{"compound": "GaInPSb", "space_group": "Pmm2", "system": "Ge on the Sb site, with 25% germanium", "method": "GGA-PBEsol", "lattice constant a [Å]": 3.993, "lattice constant b [Å]": 4.239, "lattice constant c [Å]": 6.130, "mean distance from the doped site to its 4 nearest neighbours [Å]": 2.530, "change in volume per atom [%]": -3.360}
{"compound": "BiSbTe3", "space_group": "R3m", "method": "PBE+D3(BJ)", "lattice constant a [Å]": 4.330, "lattice constant c [Å]": 29.91, "density [g/cm³]": 7.321, "mean distance to the nearest neighbour [Å]": 3.063, "mean spacing of the layers [Å]": 9.969}